Simulation summary

Formula  System  Functional  Result
lone iron adatom on suspended monolayer graphene with a subnanometre one-ring pore (six C atoms removed) whose 6 edge atoms are each capped by one hydrogen atom  relaxed adsorption geometry  r²SCAN+rVV10  net Bader charge of Fe 0.51 e; Hirshfeld-partitioned spin magnetization on Fe 3.71 Bohr magnetons; total spin moment M_tot 4 Bohr magnetons; distance of closest approach between Fe and C atoms 2.10 Å
one Fe atom on free-standing monolayer 1H-MoSe2 with one Se vacancy in the upper face  where it lands from below  r²SCAN+rVV10  net Bader charge of Fe 0.68 e; Hirshfeld-partitioned spin magnetization on Fe 2.89 Bohr magnetons; total spin moment M_tot 2 Bohr magnetons; distance of closest approach between Fe and Se atoms 2.31 Å; distance of closest approach between Fe and Mo atoms 2.64 Å